According to HSE06, C4Si (R3m) (+1.2% uniaxial strain along [0001]) has a calculated energy gap of 2.24 eV.

At the PBEsol+DMFT level, CaCu$_{2}$O$_{3}$ (Pmmn) (biaxial ε$_{∥}$ = -1%, (001) plane) shows a calculated energy gap of 1.84 eV.

At the PBEsol level, AgHf2N3 (P-3m1) (on the lattice of NaHf2N3) shows a calculated energy gap of 1.73 eV.

According to HSE06, CaOF (C2/m) (biaxial ε$_{∥}$ = +1.2%, (001) plane) has a calculated energy gap of 5.79 eV.

At the DD-RSH-CAM level, C8H6CrO4 (P-1) shows a calculated energy gap of 6.04 eV.

According to HSE06+D3(BJ), C$_{8}$H$_{9}$NSe (P$\bar{1}$) (biaxial ε$_{∥}$ = +0.75%, (001) plane) has a calculated energy gap of 2.90 eV.

At the PBEsol level, V$_{8}$O$_{15}$ (P$\bar{1}$) (+2.25% [010] uniaxial strain) shows a calculated energy gap of 0.00 eV.

According to LDA, Ni$_{5}$B$_{2}$ (Cmmm) (ferromagnetic) has a calculated energy gap of 0.00 eV.